{"formula": "IrCuO3", "sg": "C2/m", "xc": "PBEsol", "DOS within ~0.4 eV of EF [states/eV per atom]": 0.634}
{"formula": "BaAgSb", "sg": "P-6m2, No. 187", "xc": "SCAN0", "remark": "doubtful", "calculated maximum gap around the Fermi energy [eV]": 1.244, "calculated gap between the highest occupied and lowest unoccupied levels [eV]": 1.244}
{"formula": "(100)-oriented HfTiTa2Ge2 surface", "sg": "I4mm, No. 107", "case": "3.8-Å-thick slab", "xc": "r²SCAN+SOC", "DOS within ~0.2 eV of EF [states/eV per atom]": 1.218}
{"formula": "ZrSSe", "sg": "P2/m, No. 10", "case": "sheet, 2-layer stack", "xc": "r²SCAN+rVV10", "electron band mass [m₀]": 0.42}